First-principles data

Compound & Space group & System & Functional & Remark & Surface formation energy [J/m²] \\
\hline
PdAg3 & P-6m2 & (11-20) surface, 4.2 Å film & DFT-PBEsol & - & 1.38 \\
Al2PAs & Pmn21 & (110) surface, 13.6 Å film & DFT-PBEsol & - & 0.78 \\
NiCo$_2$Si$_6$ & Immm & (100) facet, slab thickness = 5.7 Å & DFT (LDA) & doubtful: it includes the strain energy of another functional's geometry & 2.03 \\
L10 FePd & P4/mmm & (110) surface, 11.5 Å film & MACE-MPA-0 (machine-learned potential) & - & 1.73 \\
Ga$_4$AlP$_5$ & I$\bar{4}$ & (100) facet, slab thickness = 17.4 Å & PBE+D3 & doubtful: it includes the strain energy of another functional's geometry & 1.33 \\
fcc elemental barium & - & (111) facet, slab thickness = 3.6 Å & DFT-r2SCAN & - & 0.35 \\
SrLi$_4$CTe & R3m & (11$\bar{2}$0) facet, slab thickness = 10.6 Å & DFT (LDA) & doubtful: the cells may differ in a second way, such as a distortion that only some of them made, so their differences needn't come from the stated change & 0.47 \\
TaNb$_3$ & Fm$\bar{3}$m & (110) facet, slab thickness = 9.4 Å & DFT-PBE & - & 2.14 \\